Relaxed structures from a DFT study of Ge substituting for Rh at the Σ5 (310)[001] symmetric tilt grain boundary in CsCl-type RhAl

They can include metastable forms and reference structures, such as a clean host or a free molecule. Learned potentials proposed many of the starting structures, and made any amorphous part.

A slab (Al78GeRh77), relaxed in r2SCAN with the first 24 atoms held:
156
Lattice="8.9356 0 0 0 9.419 0 0 0 38.47" pbc="T T F"
Al 1.491 3.22 15.878
Al 4.47 3.22 15.878
Al 7.448 3.22 15.878
Rh 0.002 1.298 16.538
Rh 2.98 1.298 16.538
Rh 5.959 1.298 16.538
Al 1.491 6.065 16.52
Al 4.47 6.065 16.52
Al 7.448 6.065 16.52
Rh 0.002 4.334 17.822
Rh 2.98 4.334 17.822
Rh 5.959 4.334 17.822
Al 1.491 8.882 17.813
Al 4.47 8.882 17.813
Al 7.448 8.882 17.813
Rh 0.002 1.294 19.109
Rh 2.98 1.294 19.109
Rh 5.959 1.294 19.109
Al 1.491 6.041 19.126
Al 4.47 6.041 19.126
Al 7.448 6.041 19.126
Al 1.491 3.213 19.758
Al 4.47 3.213 19.758
Al 7.448 3.213 19.758
Al 1.491 3.106 6.46
Al 4.497 3.188 6.485
Al 7.42 3.188 6.484
Rh 5.959 1.38 7.335
Ge 1.491 6.109 7.336
Rh 2.998 1.418 7.351
Rh 8.919 1.418 7.35
Rh 0.011 4.3 8.149
Rh 2.971 4.3 8.149
Al 4.479 8.902 8.087
Al 7.439 8.901 8.086
Al 1.491 8.969 8.086
Rh 5.959 4.242 8.185
Al 1.491 2.388 9.115
Al 4.495 2.367 9.126
Al 7.423 2.367 9.126
Rh 0.011 7.105 9.085
Rh 2.971 7.104 9.085
Rh 5.959 7.125 9.125
Al 4.479 5.231 9.98
Al 7.438 5.231 9.98
Rh 2.982 0.468 10.074
Rh 5.958 0.481 10.086
Rh 8.934 0.468 10.074
Al 1.491 5.195 10.072
Al 1.491 7.985 10.947
Rh 2.986 3.305 10.984
Rh 5.959 3.314 11.009
Rh 8.932 3.305 10.984
Al 4.489 7.988 10.96
Al 7.428 7.988 10.96
Al 1.491 1.407 11.933
Al 4.472 1.407 11.943
Al 7.445 1.407 11.942
Rh 2.986 6.104 11.96
Rh 5.959 6.093 11.979
Rh 8.932 6.103 11.96
Al 1.491 4.199 12.874
Al 4.469 4.2 12.875
Al 7.449 4.2 12.875
Rh 0.002 8.921 12.856
Rh 2.979 8.921 12.856
Rh 5.958 8.923 12.869
Rh 0.003 2.341 13.809
Rh 2.979 2.341 13.809
Rh 5.959 2.341 13.818
Al 1.491 7.045 13.834
Al 4.472 7.048 13.841
Al 7.446 7.048 13.841
Al 1.491 0.435 14.753
Al 4.468 0.436 14.756
Al 7.45 0.436 14.756
Rh 0.002 5.091 14.773
Rh 2.98 5.092 14.773
Rh 5.959 5.089 14.782
Rh 0.003 7.95 15.732
Rh 2.979 7.95 15.732
Rh 5.959 7.95 15.741
Rh 0.001 7.934 19.902
Rh 2.979 7.934 19.903
Rh 5.958 7.934 19.902
Al 1.491 0.421 20.873
Al 4.469 0.421 20.873
Al 7.448 0.421 20.872
Rh 0.001 5.077 20.884
Rh 2.98 5.08 20.887
Rh 5.958 5.079 20.887
Rh 0.001 2.323 21.839
Rh 2.979 2.323 21.838
Rh 5.958 2.323 21.838
Al 1.49 7.028 21.794
Al 4.469 7.028 21.795
Al 7.448 7.028 21.794
Al 1.49 4.175 22.77
Al 4.469 4.175 22.772
Al 7.448 4.175 22.77
Rh 0.002 8.91 22.783
Rh 2.979 8.91 22.78
Rh 5.959 8.91 22.779
Al 1.49 1.391 23.689
Al 4.469 1.391 23.688
Al 7.449 1.391 23.689
Rh 0.002 6.083 23.696
Rh 2.979 6.086 23.699
Rh 5.96 6.085 23.698
Al 1.49 7.976 24.647
Al 4.469 7.978 24.646
Al 7.449 7.976 24.647
Rh 0.002 3.261 24.667
Rh 2.978 3.263 24.661
Rh 5.961 3.263 24.661
Rh 0.001 0.459 25.608
Rh 2.976 0.46 25.591
Rh 5.963 0.46 25.591
Al 1.489 5.151 25.598
Al 4.469 5.153 25.595
Al 7.45 5.151 25.598
Rh 0.001 7.049 26.529
Rh 2.975 7.05 26.519
Rh 5.962 7.05 26.518
Al 1.483 2.33 26.581
Al 4.469 2.336 26.558
Al 7.455 2.33 26.581
Rh 2.977 4.204 27.45
Rh 0.001 4.203 27.472
Rh 5.962 4.204 27.45
Al 1.482 8.97 27.481
Al 4.469 8.974 27.458
Al 7.456 8.97 27.481
Al 1.483 6.105 28.412
Al 4.469 6.09 28.395
Al 7.454 6.105 28.412
Rh 2.986 1.451 28.489
Rh 5.953 1.451 28.489
Rh 0.002 1.451 28.574
Rh 2.986 8.014 29.262
Rh 5.953 8.013 29.262
Rh 0.002 8.067 29.366
Al 1.485 3.339 29.502
Al 4.469 3.321 29.477
Al 7.453 3.339 29.502
Rh 2.985 5.212 30.186
Rh 5.952 5.211 30.186
Rh 0.001 5.265 30.222
Al 1.56 0.397 30.311
Al 4.469 0.416 30.313
Al 7.378 0.398 30.31
Al 4.469 6.944 31.194
Al 1.531 6.978 31.171
Al 7.407 6.977 31.171
Rh 2.992 8.764 31.974
Rh 5.947 8.764 31.974
